First-principles data

We ran HSE06-D3//r2SCAN+rVV10 on MeSH adsorbed on hydroxylated α-Al2O3(0001), with 15.3 bridging OH per nm² (coverage 0.73 per nm², intact) (remark: not checked against measurements) and found that its adsorption energy (negative if bound) is -0.54 eV.

When H2 adsorbed on the clean Pt(111) surface (coverage 0.94 per nm², intact) is calculated with vdW-DF2 (remark: the same calculation in r2SCAN+rVV10 missed its lab check; at best metastable, as a reacted form is lower in r2SCAN+rVV10), the adsorption energy (negative if bound) is -0.06 eV.

When H2S on an amorphous InGaZnO4 film surface with [OH] = 6.9 nm⁻² (coverage 0.86 per nm², intact) is calculated with HSE06-D3//r2SCAN+rVV10 (remark: not checked against measurements; one small patch, and a learned potential made the glass; the surface is metastable, as it has a lower form; at best metastable, as a reacted form is lower in r2SCAN+rVV10), the adsorption energy (negative if bound) is -0.63 eV.

When atomic N adsorbed on the clean RuO2(110) surface (coverage 0.85 per nm²) is calculated with RPBE (remark: the same calculation in r2SCAN+rVV10 missed its lab check; the slab's magnetism is unchecked; at best metastable, as a reacted form is lower in r2SCAN+rVV10), the adsorption energy (negative if bound) is -3.73 eV and the E(adsorbate/surface) − E(surface) − ½E(N2) is 1.33 eV.

When SiF4 adsorbate on a hydroxylated monoclinic HfO2(-111) surface with terminal and bridging OH coverages of 2.3 and 2.3 per nm², respectively (coverage 0.76 per nm², intact) is calculated with ωB97M-V//r2SCAN+rVV10 (remark: not checked against measurements), the adsorption energy (negative if bound) is -2.27 eV.

When clean beta-phase Ga2O3(010) substrate after Si2H6 adsorption (coverage 0.73 per nm², intact) is calculated with RPBE-D3//r2SCAN+rVV10 (remark: not checked against measurements; the surface is metastable, as it has a lower form; at best metastable, as a reacted form is lower in r2SCAN+rVV10), the adsorption energy (negative if bound) is -0.76 eV.

We ran r2SCAN+rVV10 on aniline adsorbed on bare Rh(111) (coverage 1.01 per nm², intact) (remark: this method missed its lab check) and found that its adsorption energy (negative if bound) is -3.31 eV.

When CH3N(CH3)CH2CHNCH3 on Si-terminated CoSi2(111) is calculated with r2SCAN+rVV10//rev-vdW-DF2 (remark: the same calculation in rev-vdW-DF2 missed its lab check), the adsorption energy E_ads (negative = bound) is -2.45 eV and the energy of formation from CH4(g), NH3(g) and H2(g) is 4.32 eV.

We ran rev-vdW-DF2 on HCN on Al-terminated RuAl(100) (remark: this method missed its lab check) and found that its adsorption energy E_ads (negative = bound) is -1.54 eV and its energy of formation from CH4(g), NH3(g) and H2(g) is 1.67 eV.

When (benzene)(1,3-cyclohexadiene)ruthenium adsorbed on dried amorphous SiO2, with strained, exposed Si and 1.4 free OH per nm² (coverage 0.69 per nm², intact) is calculated with ωB97M-V//r2SCAN+rVV10 (remark: the same calculation in r2SCAN+rVV10 missed its lab check; one small patch, and a learned potential made the glass; the surface is metastable, as it has a lower form), the adsorption energy (negative if bound) is -1.22 eV.

When BH2OC(CF3)(CHC(CF3)(O)) adsorbed on Cu(111) is calculated with r2SCAN+rVV10//rev-vdW-DF2 (remark: the same calculation in rev-vdW-DF2 missed its lab check; some starts fell apart, so it may be short-lived), the adsorption energy E_ads (negative = bound) is -0.96 eV and the formation energy referenced to gas-phase BH3, H2O, CH4, HF and H2 is 8.03 eV.

When AlH(CH3)F on Al-terminated Al3Ta(110) is calculated with RPBE//rev-vdW-DF2 (remark: the same calculation in rev-vdW-DF2 missed its lab check), the adsorption energy E_ads (negative = bound) is -1.45 eV and the formation energy relative to Al(s), CH4(g), HF(g) and H2(g) is -1.66 eV.

We ran vdW-DF2 on AlMe2Cl adsorbed on bare θ-TaN(0001), ending in Ta (coverage 1.12 per nm², intact) (remark: the same calculation in r2SCAN+rVV10 missed its lab check; counts from the monomer, though the vapour can be largely dimers; the surface is metastable, as it has a lower form; at best metastable, as a reacted form is lower in r2SCAN+rVV10) and found that its adsorption energy (negative if bound) is -1.50 eV.

When the CH3CH(CH3)OH/TiSi2(021) adsorption system (C49 phase, Si outermost layer, axes ordered a < c < b) is calculated with RPBE//rev-vdW-DF2 (remark: the same calculation in rev-vdW-DF2 missed its lab check), the adsorption energy E_ads (negative = bound) is -0.04 eV and the energy of formation from CH4(g), H2O(g) and H2(g) is 2.55 eV.

When atomic F adsorbed on TiN(111), with a full layer of O in the places of the next N, and H on one O in three (coverage 1.08 per nm²) is calculated with RPBE (remark: not checked against measurements; an idealized termination; a bond of the surface opens), the adsorption energy (negative if bound) is -4.39 eV and the E(adsorbate/surface) − E(surface) − ½E(F2) is -3.40 eV.

We ran rev-vdW-DF2 on c-CH2CH2CH2CH2CH2/Ru(10-15) (remark: this method missed its lab check) and found that its adsorption energy E_ads (negative = bound) is -0.79 eV and its E_form using CH4 gas and H2 gas as references is 2.67 eV.

We ran RPBE-D3//r2SCAN+rVV10 on MgCp2 adsorbed on a free monolayer of MoS2 (coverage 0.72 per nm², intact) (remark: not checked against measurements) and found that its adsorption energy (negative if bound) is -0.49 eV.

We ran r2SCAN+rVV10 on SiCl4 adsorbed on 4H-SiC(000-1), with one H on each top C atom (coverage 1.02 per nm², intact) (remark: not checked against measurements) and found that its adsorption energy (negative if bound) is -0.34 eV.

We ran rev-vdW-DF2//r2SCAN+rVV10 on B2H6 on pristine cubic (bixbyite) Y2O3(111) (coverage 0.52 per nm², intact) (remark: not checked against measurements; at best metastable, as a reacted form is lower in r2SCAN+rVV10) and found that its adsorption energy (negative if bound) is -0.59 eV.

When H2S adsorbed on hydroxylated tetragonal SrTiO3(001), SrO-terminated, with 3.3 OH bridging two Sr and 3.3 lattice OH per nm² (coverage 0.83 per nm², intact) is calculated with ωB97M-V//r2SCAN+rVV10 (remark: not checked against measurements; the real surface's reconstruction is left out; the surface is metastable, as it has a lower form; at best metastable, as a reacted form is lower in r2SCAN+rVV10), the adsorption energy (negative if bound) is -0.60 eV.

We ran optB88-vdW//rev-vdW-DF2 on adsorbed SiH4 on Ni(111) (remark: the same calculation in rev-vdW-DF2 missed its lab check; some starts fell apart, so it may be short-lived) and found that its adsorption energy E_ads (negative = bound) is -1.59 eV.

When SiH3(NiPr2) on mono-H-terminated Ge(100)-(2×1), both dimer atoms carrying one H each (coverage 0.78 per nm², intact) is calculated with RPBE-D3//r2SCAN+rVV10 (remark: not checked against measurements), the adsorption energy (negative if bound) is -0.44 eV.

We ran RPA+rSE@PBEsol//r2SCAN+rVV10 on ZrCl4 on Si0.5Ge0.5(100)-(2×1):H, one H on every dimer atom (coverage 0.82 per nm², intact) (remark: not checked against measurements; one random arrangement of the alloy) and found that its adsorption energy (negative if bound) is -0.63 eV.

When GaN(0001) with OH on three of every four top Ga atoms and H2O on the fourth, with adsorbed CF2 (coverage 0.95 per nm², intact) is calculated with HSE06-D3//r2SCAN+rVV10 (remark: not checked against measurements; the slab has an unscreened polarization field; the surface is metastable, as it has a lower form; at best metastable, as a reacted form is lower in r2SCAN+rVV10), the adsorption energy (negative if bound) is -0.65 eV.